When Na on Ga's site in wurtzite GaN (P63mc) (charge 0, Cs but nearly C3v symmetry) is calculated with PBEsol at r2SCAN's lattice, the interatomic distance d_Na–N from the defect Na, averaged over 4 adjacent N atoms is 2.213 angstrom.